Calculated properties

HSE06 on r2SCAN geometries predicts that an O atom (neighbours Zn at 1.89 Å (which has 4 O), Zn at 1.96 Å (4 O), In at 2.09 Å (5 O), Zn at 2.19 Å (5 O); 2.5 Å from the defect) at an O vacancy (charge +2; the missing O was bonded to 3 In and 1 Zn; nearest metals In at 2.1 Å, In at 2.4 Å, Zn at 2.5 Å, In at 2.8 Å and Zn at 3.1 Å) in amorphous In-Ga-Zn oxide (In:Ga:Zn = 2:1:1) (remark: such values missed their lab check; a learned potential made the glass; includes a lasting rearrangement of the glass) has a quadrupole coupling C_Q of ¹⁷O of 3.00 MHz and a field-gradient asymmetry η of 0.68.